Computed values

Ga4BAs4Sb (No. 160) by HISS -> computed bandgap 0.00 eV
YRu2Ga2C (P4/mmm) by BLYP -> D(E) averaged from about 0.2 eV below to about 0.2 eV above E_F 0.529 states/eV per atom
Ti6RuTe2 (P-62m) by SCAN -> D(E) averaged from about 0.2 eV below to about 0.2 eV above E_F 0.921 states/eV per atom
Ba2AlTaO6 (Fm-3m) by DFT-LDA (remark: doubtful: it includes the strain energy of another functional's geometry) -> heat of formation -3.47 eV atom⁻¹
ScMnGe (No. 189) by HSE12s -> D(E) averaged from about 0.4 eV below to about 0.4 eV above E_F 0.348 states/eV per atom, spin polarization near the Fermi level -76.14 %, largest on-site spin moment 4.375 μ_B
PbNbP2O8 (C2/m), on the lattice of BaNbP2O8 by r²SCAN (remark: without LO-TO splitting) -> highest optical phonon frequency at Γ 1150 cm^-1
Rb2ThAu2Te4 (No. 12) by GGA-PBEsol (remark: doubtful) -> mean high-frequency relative permittivity 8.185, long-wavelength refractive index n_∞ averaged over polarisation directions 2.861
Rb2ZrCl4Br2 (No. 139) by PET-MAD-S 1.6+D3(BJ) (machine-learned potential) -> mean atomic volume 30.2 Å3/atom